First-principles data

| formula | space group | system | functional | remark | result |
|---|---|---|---|---|---|
| GaP | F-43m | Si_Ga at the Ga core of the 90° Shockley partial dislocation, Burgers vector 1/6⟨112⟩, line along ⟨110⟩, glide plane (111), core structure: glide set, with the double-period reconstruction, one defect per 15.4 Å of line | r2SCAN meta-GGA | this method missed its lab check in Si; includes the potential of a charged line, which depends on the cell | binding energy to the dislocation (positive = attractive) at a Fermi level 0.45 eV above the VBM 0.75 eV; binding energy to the dislocation (positive = attractive) at a Fermi level 1.27 eV above the VBM 0.75 eV |
| InP | F-43m | Si_P at the P core of the 90° Shockley partial dislocation, Burgers vector 1/6⟨112⟩, line along ⟨110⟩, glide plane (111), core structure: glide set, with the double-period reconstruction, one defect per 16.7 Å of line | r2SCAN meta-GGA | this method missed its lab check in Si; includes the potential of a charged line, which depends on the cell | binding energy to the dislocation (positive = attractive) at a Fermi level 0.49 eV above the VBM 1.08 eV; binding energy to the dislocation (positive = attractive) at a Fermi level 1.03 eV above the VBM 1.08 eV |
| Si | Fd-3m | positive (interstitial-type) Frank partial with an Hf interstitial, Burgers vector 1/3⟨111⟩, line along ⟨110⟩, fault plane (111), core structure: 5/7 ring, with every atom fourfold, one defect per 15.4 Å of line | dielectric-dependent r2SCAN hybrid on r2SCAN geometries | the same calculation in r2SCAN missed its lab check | binding energy to the dislocation (positive = attractive) for a mid-gap Fermi level, charge state 0 at the core and +1 in the bulk 1.84 eV |
| GaAs | F-43m | P on As's site at the Ga core of the Lomer edge dislocation, Burgers vector 1/2⟨110⟩, line along ⟨110⟩, glide plane (001), core structure: 5/7 ring, one defect per 16.0 Å of line | r2SCAN meta-GGA | this method missed its lab check in Si; the crystal between the cell's cores is strongly sheared | binding energy to the dislocation (positive = attractive) at a Fermi level 0.24 eV above the VBM 0.20 eV; binding energy to the dislocation (positive = attractive) at a Fermi level 0.37 eV above the VBM 0.20 eV |
| ZnO | P63mc | Zn vacancy at the threading mixed (a+c) dislocation, Burgers vector 1/3⟨11-23⟩, line along [0001], glide plane (1-100), lowest core structure found, one defect per 10.4 Å of line | r2SCAN meta-GGA | this method missed its lab check in Si; may not be converged with the cell's size | binding energy to the dislocation (positive = attractive) at a Fermi level 0.11 eV above the VBM 2.58 eV; binding energy to the dislocation (positive = attractive) at a Fermi level 1.19 eV above the VBM 1.98 eV |
| SiC | F-43m | Li_i at the Si-terminated core of the Lomer dislocation, Burgers vector 1/2⟨110⟩, line along ⟨110⟩, glide plane (001), core structure: 5/7 ring, one defect per 12.3 Å of line | r2SCAN meta-GGA | this method missed its lab check in Si; the crystal between the cell's cores is strongly sheared | binding energy to the dislocation (positive = attractive) at a Fermi level 0.34 eV above the VBM 1.65 eV; binding energy to the dislocation (positive = attractive) at a Fermi level 1.66 eV above the VBM 1.65 eV |
| C | Fd-3m | tin replacing carbon at the Shockley partial of 90° character, Burgers vector 1/6⟨112⟩, line along ⟨110⟩, glide plane (111), core structure: glide set, with the double-period reconstruction, one defect per 10.1 Å of line | HSE06 on r2SCAN geometries | the same calculation in r2SCAN missed its lab check in Si; the core shifts or is rebuilt, so it depends on the defects' spacing | binding energy to the dislocation (positive = attractive) at a Fermi level 0.01 eV above the VBM 5.15 eV; binding energy to the dislocation (positive = attractive) at a Fermi level 4.81 eV above the VBM 6.37 eV |
| AlAs | F-43m | Mg on Al's site at the As core of the 90° Shockley partial, Burgers vector 1/6⟨112⟩, line along ⟨110⟩, glide plane (111), core structure: glide set, with the double-period reconstruction, one defect per 16.1 Å of line | dielectric-dependent r2SCAN hybrid on r2SCAN geometries | the same calculation in r2SCAN missed its lab check in Si; includes the potential of a charged line, which depends on the cell | Eb to the dislocation (q = -1, Eb > 0 attractive) 0.83 eV |
| GaSb | F-43m | C_Sb at the Sb core of the 90° Shockley partial dislocation, Burgers vector 1/6⟨112⟩, line along ⟨110⟩, glide plane (111), core structure: glide set, with the double-period reconstruction, one defect per 17.3 Å of line | HSE06 on r2SCAN geometries | the same calculation in r2SCAN missed its lab check in Si; includes the potential of a charged line, which depends on the cell; an electronic state is unsure | binding energy to the dislocation (positive = attractive) at a Fermi level 0.1 eV above the VBM 0.98 eV; binding energy to the dislocation (positive = attractive) at a Fermi level 0.58 eV above the VBM 0.98 eV |
| AlN | P63mc | C interstitial at the a+c mixed threading dislocation core, slip vector 1/3⟨11-23⟩, slip plane (1-100), line sense [0001], minimum-energy core found, single defect in a cell 10.0 Å long along the line | HSE06 on r2SCAN geometries | the same calculation in r2SCAN missed its lab check in Si; may not be converged with the cell's size | binding energy to the dislocation (positive = attractive) at a Fermi level 1.35 eV above the VBM 5.58 eV; binding energy to the dislocation (positive = attractive) at a Fermi level 4.15 eV above the VBM 6.00 eV |
| GaN | P63mc | titanium on the gallium site at the undissociated basal-plane screw dislocation, Burgers vector 1/3⟨11-20⟩, line along ⟨11-20⟩, core structure: shuffle set, in the middle of a six-membered ring, one defect per 12.7 Å of line | dielectric-dependent r2SCAN hybrid on r2SCAN geometries | the same calculation in r2SCAN missed its lab check in Si | Eb to the dislocation (q = +1, Eb > 0 attractive) 0.58 eV |
| Ge | Fd-3m | He_i at the core of the undissociated screw dislocation, Burgers vector 1/2⟨110⟩, line along ⟨110⟩, core structure: glide set, reconstructed with a double period, one defect per 16.1 Å of line | HSE06 on r2SCAN geometries | the same calculation in r2SCAN missed its lab check in Si; the clean core has a lower form, which was corrected for; an electronic state is unsure | Eb to the dislocation (q = 0, Eb > 0 attractive) 0.50 eV |
| Ag | Fm-3m | molybdenum replacing silver at the pure edge (1/2)⟨110⟩ dislocation, b = 1/2⟨110⟩, ξ ∥ ⟨112⟩, (111) glide plane, defect repeated periodically every 9.9 Å along the line | DFT (PBEsol) | the same calculation in r2SCAN missed its lab check; only the best place tried, as it's hardly bound or is repelled | defect–dislocation interaction energy, with attraction counted as positive -0.02 eV |